crystal	space group	functional	G [GPa]	Young's modulus [GPa]	Poisson coefficient	density [g/cm^3]	bulk modulus [GPa]	universal anisotropy
In4AuNiSr2	Amm2	DFT (r2SCAN)	26.8	68.2	0.27	7.44	47.5	0.81